At the LAK with a full core hole on r²SCAN geometries level, an O atom (neighbours Zn at 1.88 Å (which has 4 O), Zn at 1.92 Å (4 O), In at 2.09 Å (5 O)) in amorphous In-Zn oxide (In:Zn = 1:5) (defect-free, quenched sample 1, 1 eV broadening, energy scale calibrated to ZnO's measured peak) (remark: such values missed their lab check; a learned potential made the glass) shows a rising-edge energy at 0.25 Mb in the O K-edge absorption spectrum of 530.90 eV, an intensity-weighted mean energy of the O K-edge absorption (528–548 eV) of 538.50 eV, an energy position of peak 1 of 5 in the O K-edge X-ray absorption near-edge structure of 533.4 eV, an O K-edge NEXAFS peak energy (2nd peak out of 5) of 536.9 eV, an energy of the 3rd of 5 peaks in the O K-edge XAS spectrum of 541.7 eV and a photon energy of the 4th of 5 absorption maxima at the oxygen K edge of 544.0 eV. According to rev-vdW-DF2//r²SCAN+rVV10, the reaction Sc(CF3COO)* + CF3COOH(g) → Sc(CF3COO)2* + H* (on O) at a top Sc atom (originally bonded to 5 O) on clean (111) surface of bixbyite Sc<sub>2</sub>O<sub>3</sub> (1.67 nm² cell) (remark: not checked against measurements; a state may be metastable) has a ΔE<sub>rxn</sub> for the ligand-uptake step of -1.27 eV. At the PBEsol level, the band of the O-H stretch of OH bonded to Ga (2 modes per cell) at the reacting site before the step Ga-O-H* + HfCl4 → Ga-O-HfCl3* + HCl (earlier: GaMe3 binds at O-H and loses Me as CH4, then H2O replaces the grafted group's Me with OH, releasing CH4 (twice)) on α-cristobalite SiO<sub>2</sub>(101) with a single-silanol density of 4.9 nm⁻² (1.6 nm² cell) (remark: not checked against measurements; another conformer than in r2SCAN+rVV10; rough, from few k-points) shows an I<sub>IR</sub> per cell (in-plane, x + y) of 88 km/mol. At the HSE06 level, the (S<sub>O</sub>–Sn<sub>Hf</sub>) defect complex in baddeleyite-type HfO<sub>2</sub> (in its lowest form at each charge) (remark: not checked against measurements) shows a defect relaxation volume in charge state -2 at E<sub>F</sub> = E<sub>VBM</sub> of 17.6 Å³, a ΔV<sub>rel</sub> (q = -2, E<sub>F</sub> = E<sub>C</sub>) of 17.5 Å³, a ∂E^f/∂ε<sub>biax</sub>, (001) plane, tensile ε > 0, q = -2, E<sub>F</sub> = VBM of -550 meV/% and a rate of change of formation energy with axial tensile strain, stress applied along [100] only, charge -2, electron chemical potential at the valence band maximum of -159 meV/%. At the r2SCAN level, an In atom (bonded to 6 O; 3.12 Å from the defect) at interstitial H (charge +1; as a hydroxyl; nearest metals In at 2.5 Å, In at 2.5 Å, Ga at 2.5 Å, Ga at 2.5 Å and In at 2.9 Å) in In-Ga-Zn oxide (amorphous, 2:1:1 metal atomic ratio) (remark: such values missed their lab check, which had only other elements; a learned potential made the glass) shows a ¹¹⁵In C_Q of -181 MHz and an electric-field-gradient (EFG) asymmetry η of 0.59. At the PBEsol on HSE06 geometries level, the (F<sub>O</sub>–Hf<sub>Al</sub>) defect complex in alpha-Al<sub>2</sub>O<sub>3</sub> (charge +1, spin 1/2, about C1 symmetry, nucleus: F with 2 Al at 1.77 to 1.96 Å and 1 Hf at 2.10 Å, part of the defect, 2.1 Å from the atom with the most spin) shows a Voronoi atomic spin population ρ of 0.103 electrons. According to HSE06, the (Nb<sub>Zr</sub>–F<sub>i</sub>) defect complex in monoclinic ZrO<sub>2</sub> (charge -1, spin 1/2, about C1 symmetry, nucleus: Zr with 7 O at 2.04 to 2.30 Å, 3.8 Å from the atom with the most spin) has a Voronoi atomic spin population ρ of 0.007 electrons, a local s-channel spin population (PAW-sphere projection) of 0.002 electrons and a d-projected spin magnetization within the atom's PAW sphere of 0.005 electrons. At the PBEsol level, the band of the free N-H stretch of hydrogen-bonded NH2 bonded to Ga (one mode per cell) at the reacting site after the step N-H* + HfCl4 → N-HfCl3* + HCl on (10-10) surface of GaN with one NH<sub>2</sub> group bonded to each outermost gallium and one hydrogen atom to each outermost nitrogen (1.0 nm² cell) (remark: the product may have lower forms) shows a harmonic frequency of 3431 cm^-1. At the r²SCAN+rVV10 level, rock salt AlN with Ga on 4.17% of the cation sites and Lu on 4.17% of the cation sites (stress-free, one quasi-random Al44Ga2Lu2N48 cell) shows a cell volume per cation of 17.01 Å³. According to r²SCAN+rVV10, rutile TiO2 with 1 Ga for Ti and 1 P for Ti in 16 formula units (lowest arrangement found, stress-free, space group P1, the ideal rutile cell's axes a ≤ b) (remark: not checked against measurements; the rutile cell can't hold a distortion that may lower it; undoped rutile TiO2 comes out much too soft; includes local shifts around the defects) has a mean Ti polar displacement along the a axis of 0.011 Å, a b component of the average Ti polar displacement of 0.014 Å and a mean Ti polar displacement along the c axis of 0.020 Å. According to r²SCAN on r²SCAN+rVV10 geometries, an N atom (bonded to N and C) of intact adsorbed benzotriazole on hydroxylated anatase TiO2(001), with 4.7 terminal OH per nm² (coverage 0.78 per nm²) (remark: the real surface's full reconstruction is left out) has a Bader effective charge of nitrogen in the ground state of -0.60 e, a q<sub>Bader</sub>(N) with the core hole (hole charge included) of -0.72 e and an increase in the adsorbate's Bader electron population with the core hole (an overestimate of the charge transfer) of 0.13. According to r²SCAN+rVV10 with HSE06 band edges, Pd on Ge's site in Ge4SeS3 [P-1] (an ordered alloy, on the 2i site with 2 S + 1 Se neighbours at a mean 2.48 Å, in the growth that favours it most, with chemical potentials relative to the elements of -0.94 eV for Pd and 0 eV for Ge) (remark: the defect may not keep this charge in a larger cell; not checked against measurements) has an E<sub>f</sub>(q = +1, E<sub>F</sub> = E<sub>VBM</sub>) of 1.65 eV. At the DD-PBE0 on HSE06 geometries level, Ge on In's site next to Mg on In's site in bixbyite In2O3 [Ia-3] (charge +1, spin 1/2, on the In site with 6 O at a mean 2.18 Å and the In site with 6 O at a mean 2.19 Å, about C1 symmetry) (remark: a lower, rearranged state exists) shows a total net spin on germanium atoms of 0.00 electrons, a total net spin on indium atoms of -0.02 electrons, a total net spin on magnesium atoms of -0.01 electrons and a total net spin on oxygen atoms of 1.03 electrons. According to r2SCAN, an O atom (bonded to 3 Ga at 1.90 to 2.04 Å) in amorphous Ga2O3 (defect-free, quenched sample 8) (remark: such values missed their lab check; a learned potential made the glass) has an electric quadrupole coupling constant C_Q of the O-17 nucleus of -4.08 MHz and an electric-field-gradient (EFG) asymmetry η of 0.66. According to HSE06, B on C's site next to vanadium (V, which isn't a vacancy) on Si's site in 4H-SiC [P63mc] (in its lowest form at each charge) (remark: the pair may not be bound; not checked against measurements) has a defect relaxation volume in charge state -2 at E<sub>F</sub> = E<sub>VBM</sub> of 10.9 Å³, a ΔV<sub>rel</sub> (q = -2, E<sub>F</sub> = E<sub>C</sub>) of 10.2 Å³, a ∂E^f/∂ε<sub>biax</sub>, (001) plane, tensile ε > 0, q = -2, E<sub>F</sub> = VBM of -310 meV/% and a rate of change of formation energy with axial tensile strain, stress applied along [100] only, charge -2, electron chemical potential at the valence band maximum of -123 meV/%. At the r²SCAN ΔSCF on r²SCAN+rVV10 geometries level, a C atom (in C2H4; bonded to 2 H and C, and to Si of the surface; one of 2 alike) of reacted C2H4 (inserted into a surface Si-Si bond) on Si(100)-(2×1) slab with one NH<sub>2</sub> at the same end of every dimer in a row and one H at the opposite end (coverage 0.85 per nm²) (remark: not checked against measurements; other products may be lower) shows a C 1s BE shift (reference: C attached to C and 2 H in C<sub>2</sub>H<sub>4</sub> vapor) of -2.48 eV, an initial-state C 1s binding energy shift with respect to C bound to 2 H and another C in gaseous C<sub>2</sub>H<sub>4</sub> of -0.04 eV and a relaxation contribution to the C 1s chemical shift, referenced to carbon bonded to 2 H and one C in the free C<sub>2</sub>H<sub>4</sub> molecule of -2.44 eV.